1. La₂Zn (Pnma, No. 62): r²SCAN interband part of Im ε(ω) at a photon energy of 3 eV 8.3, interband part of Im ε(ω) at a photon energy of 5 eV 5.2
2. Sc₄Co₃Al₁₆ (P4/mmm, No. 123): r²SCAN interband part of Im ε(ω) at a photon energy of 0.5 eV 41, interband part of Im ε(ω) at a photon energy of 0.75 eV 39, interband part of Im ε(ω) at a photon energy of 1 eV 40, interband part of Im ε(ω) at a photon energy of 1.25 eV 31, interband part of Im ε(ω) at a photon energy of 1.5 eV 28, interband part of Im ε(ω) at a photon energy of 2 eV 25
3. Hg₂USe₂ (C2/m, No. 12): r2SCAN+rVV10 interband part of Im ε(ω) at a photon energy of 3 eV 9.8, interband part of Im ε(ω) at a photon energy of 5 eV 8.0
4. SrCa₃Rh (Pm-3m, No. 221): r²SCAN interband part of Im ε(ω) at a photon energy of 3 eV 5.4, interband part of Im ε(ω) at a photon energy of 5 eV 1.9
5. Nb₃Se₄ (P6₃/m, No. 176): r²SCAN interband part of Im ε(ω) at a photon energy of 3 eV 9.1, interband part of Im ε(ω) at a photon energy of 5 eV 11
6. La2IrPt4Ga3 (P-4m2): r²SCAN interband part of Im ε(ω) at a photon energy of 3 eV 10, interband part of Im ε(ω) at a photon energy of 5 eV 9.3
7. TiCuSn₂ (P4/nmm, No. 129): r²SCAN interband part of Im ε(ω) at a photon energy of 3 eV 21, interband part of Im ε(ω) at a photon energy of 5 eV 11
8. NbMn₄Ru (F-43m, No. 216): r²SCAN interband part of Im ε(ω) at a photon energy of 3 eV 24, interband part of Im ε(ω) at a photon energy of 5 eV 11
9. Au6In2Ga (P-3m1): r²SCAN interband part of Im ε(ω) at a photon energy of 3 eV 9.7, interband part of Im ε(ω) at a photon energy of 5 eV 4.9
10. MgZn₃ (P6₃/mmc, No. 194): r²SCAN interband part of Im ε(ω) at a photon energy of 0.5 eV 93, interband part of Im ε(ω) at a photon energy of 0.75 eV 68, interband part of Im ε(ω) at a photon energy of 1 eV 81, interband part of Im ε(ω) at a photon energy of 1.25 eV 83, interband part of Im ε(ω) at a photon energy of 1.5 eV 72, interband part of Im ε(ω) at a photon energy of 2 eV 26
11. IrCuB (Fdd2, No. 43): r²SCAN interband part of Im ε(ω) at a photon energy of 3 eV 15, interband part of Im ε(ω) at a photon energy of 5 eV 9.3
12. Sr₂MgAu₂ (P4/mbm, No. 127): r²SCAN interband part of Im ε(ω) at a photon energy of 0.5 eV 62, interband part of Im ε(ω) at a photon energy of 0.75 eV 38, interband part of Im ε(ω) at a photon energy of 1 eV 23, interband part of Im ε(ω) at a photon energy of 1.25 eV 20, interband part of Im ε(ω) at a photon energy of 1.5 eV 17, interband part of Im ε(ω) at a photon energy of 2 eV 12
13. MgIrAl₂ (Cmcm, No. 63): r²SCAN interband part of Im ε(ω) at a photon energy of 3 eV 11, interband part of Im ε(ω) at a photon energy of 5 eV 6.7
14. CuPdSe (C2/m, No. 12): r²SCAN interband part of Im ε(ω) at a photon energy of 0.5 eV 55, interband part of Im ε(ω) at a photon energy of 0.75 eV 27, interband part of Im ε(ω) at a photon energy of 1 eV 20, interband part of Im ε(ω) at a photon energy of 1.25 eV 18, interband part of Im ε(ω) at a photon energy of 1.5 eV 15, interband part of Im ε(ω) at a photon energy of 2 eV 11
15. YMg₂Ga (P4/mmm, No. 123): r²SCAN interband part of Im ε(ω) at a photon energy of 0.5 eV 51, interband part of Im ε(ω) at a photon energy of 0.75 eV 36, interband part of Im ε(ω) at a photon energy of 1 eV 23, interband part of Im ε(ω) at a photon energy of 1.25 eV 18, interband part of Im ε(ω) at a photon energy of 1.5 eV 16, interband part of Im ε(ω) at a photon energy of 2 eV 21
16. HfFe₄Ag (F-43m, No. 216): r²SCAN interband part of Im ε(ω) at a photon energy of 0.5 eV 55, interband part of Im ε(ω) at a photon energy of 0.75 eV 85, interband part of Im ε(ω) at a photon energy of 1 eV 52, interband part of Im ε(ω) at a photon energy of 1.25 eV 40, interband part of Im ε(ω) at a photon energy of 1.5 eV 34, interband part of Im ε(ω) at a photon energy of 2 eV 20
17. Fe3Co4Ga (P4/mmm): r²SCAN interband part of Im ε(ω) at a photon energy of 0.5 eV 29, interband part of Im ε(ω) at a photon energy of 0.75 eV 15, interband part of Im ε(ω) at a photon energy of 1 eV 13, interband part of Im ε(ω) at a photon energy of 1.25 eV 23, interband part of Im ε(ω) at a photon energy of 1.5 eV 26, interband part of Im ε(ω) at a photon energy of 2 eV 24
18. Mg₆Ir₇Al₁₆ (Fm-3m, No. 225): r²SCAN interband part of Im ε(ω) at a photon energy of 0.5 eV 84, interband part of Im ε(ω) at a photon energy of 0.75 eV 54, interband part of Im ε(ω) at a photon energy of 1 eV 55, interband part of Im ε(ω) at a photon energy of 1.25 eV 30, interband part of Im ε(ω) at a photon energy of 1.5 eV 20, interband part of Im ε(ω) at a photon energy of 2 eV 14
19. Pd₂PtZn (P4/mmm, No. 123): r²SCAN interband part of Im ε(ω) at a photon energy of 0.5 eV 54, interband part of Im ε(ω) at a photon energy of 0.75 eV 44, interband part of Im ε(ω) at a photon energy of 1 eV 34, interband part of Im ε(ω) at a photon energy of 1.25 eV 27, interband part of Im ε(ω) at a photon energy of 1.5 eV 23, interband part of Im ε(ω) at a photon energy of 2 eV 16
20. CaRu2P2 (I4/mmm): r²SCAN interband part of Im ε(ω) at a photon energy of 0.5 eV 11, interband part of Im ε(ω) at a photon energy of 0.75 eV 14, interband part of Im ε(ω) at a photon energy of 1 eV 15, interband part of Im ε(ω) at a photon energy of 1.25 eV 15, interband part of Im ε(ω) at a photon energy of 1.5 eV 14, interband part of Im ε(ω) at a photon energy of 2 eV 16
21. W₃Mo₃Al₂ (R32, No. 155): r²SCAN interband part of Im ε(ω) at a photon energy of 3 eV 23, interband part of Im ε(ω) at a photon energy of 5 eV 15
22. MgIrIn₄ (Pmma, No. 51): r²SCAN interband part of Im ε(ω) at a photon energy of 0.5 eV 43, interband part of Im ε(ω) at a photon energy of 0.75 eV 21, interband part of Im ε(ω) at a photon energy of 1 eV 31, interband part of Im ε(ω) at a photon energy of 1.25 eV 35, interband part of Im ε(ω) at a photon energy of 1.5 eV 38, interband part of Im ε(ω) at a photon energy of 2 eV 32
23. LaAl₈ (I4/mmm, No. 139): r²SCAN interband part of Im ε(ω) at a photon energy of 0.5 eV 161, interband part of Im ε(ω) at a photon energy of 0.75 eV 80, interband part of Im ε(ω) at a photon energy of 1 eV 82, interband part of Im ε(ω) at a photon energy of 1.25 eV 65, interband part of Im ε(ω) at a photon energy of 1.5 eV 52, interband part of Im ε(ω) at a photon energy of 2 eV 29
24. Ag₂SnSbS₄ (Pmn2₁, No. 31): r2SCAN+rVV10 interband part of Im ε(ω) at a photon energy of 0.5 eV 44, interband part of Im ε(ω) at a photon energy of 0.75 eV 11, interband part of Im ε(ω) at a photon energy of 1 eV 6.5, interband part of Im ε(ω) at a photon energy of 1.25 eV 8.6, interband part of Im ε(ω) at a photon energy of 1.5 eV 12, interband part of Im ε(ω) at a photon energy of 2 eV 14